titanium(IV) oxide (TiO2) (space group #141), anatase structure, in shear on (001) along [010], other stresses relaxed | r2SCAN meta-GGA | interatomic distance of the most elongated Ti-O neighbor pair at 0% applied shear strain 1.986 Å | interatomic distance of the most elongated Ti-O neighbor pair at 1.4% applied shear strain 1.987 Å | interatomic distance of the most elongated Ti-O neighbor pair at 3.5% applied shear strain 1.990 Å | interatomic distance of the most elongated Ti-O neighbor pair at 7% applied shear strain 2.007 Å | interatomic distance of the most elongated Ti-O neighbor pair at 10.5% applied shear strain 2.037 Å | interatomic distance of the most elongated Ti-O neighbor pair at 14% applied shear strain 2.078 Å